{"compound": "ordered Sn0.25Ge0.25Si0.5O2", "space_group": "Pm, monoclinic", "system": "periodic 2/2 multilayer", "method": "PBEsol", "average nearest-neighbor distance around Sn (CN = 6) [Å]": 2.011, "average nearest-neighbor distance around Ge (CN = 6) [Å]": 1.909}
{"compound": "SnPbSeTe", "space_group": "P2/m", "system": "1 + 1 superlattice", "method": "PBEsol", "average nearest-neighbor distance around Sn (CN = 6) [Å]": 3.099, "average nearest-neighbor distance around Pb (CN = 6) [Å]": 3.100}